| Crystal | Symmetry | Case | Theory | Metastable transition level above valence band (-1/-2) [eV] |
|---|---|---|---|---|
| o-HfO2 | Pca2_1, #29 | Ta_Hf | PBE0 | 5.80 |